When the gas-phase reaction Ni(CO)4 → Ni(CO)3 + CO is calculated with PBE0-D3(BJ), the interatomic distance from nickel to the carbon atom of the leaving ligand in the reactant is 1.805 Å, the total bond order to the leaving ligand (Wiberg-Mayer analysis) is 0.59, the relaxed force constant of the bond that breaks is 223 N/m, the net Bader charge on the leaving group in the reactant is -0.12 e and the electronic dissociation energy with fragments kept at their geometries in the reactant is 164 kJ mol⁻¹. When the gas-phase reaction Ni(CO)3(NH3) → Ni(CO)2(NH3) + CO is calculated with PBE0-D3(BJ), the interatomic distance from nickel to the carbon atom of the leaving ligand in the reactant is 1.779 Å, the total bond order to the leaving ligand (Wiberg-Mayer analysis) is 0.72, the relaxed force constant of the bond that breaks is 247 N/m, the net Bader charge on the leaving group in the reactant is -0.21 e and the electronic dissociation energy with fragments kept at their geometries in the reactant is 180 kJ mol⁻¹. When the gas-phase reaction Ni(CO)3(PF3) → Ni(CO)2(PF3) + CO is calculated with PBE0-D3(BJ), the interatomic distance from nickel to the carbon atom of the leaving ligand in the reactant is 1.799 Å, the total bond order to the leaving ligand (Wiberg-Mayer analysis) is 0.60, the relaxed force constant of the bond that breaks is 234 N/m, the net Bader charge on the leaving group in the reactant is -0.12 e and the electronic dissociation energy with fragments kept at their geometries in the reactant is 174 kJ mol⁻¹. When the gas-phase reaction Ni(CO)3(OH2) → Ni(CO)2(OH2) + CO is calculated with PBE0-D3(BJ), the interatomic distance from nickel to the carbon atom of the leaving ligand in the reactant is 1.781 Å, the total bond order to the leaving ligand (Wiberg-Mayer analysis) is 0.71, the relaxed force constant of the bond that breaks is 236 N/m, the net Bader charge on the leaving group in the reactant is -0.18 e and the electronic dissociation energy with fragments kept at their geometries in the reactant is 178 kJ mol⁻¹. We ran PBE0-D3(BJ) on the gas-phase reaction Ni(vtms)(CO)3 → Ni(vtms)(CO)2 + CO (vtms: vinyltrimethylsilane) and found that its interatomic distance from nickel to the carbon atom of the leaving ligand in the reactant is 1.808 Å, its total bond order to the leaving ligand (Wiberg-Mayer analysis) is 0.62, its relaxed force constant of the bond that breaks is 205 N/m, its net Bader charge on the leaving group in the reactant is -0.16 e and its electronic dissociation energy with fragments kept at their geometries in the reactant is 147 kJ mol⁻¹.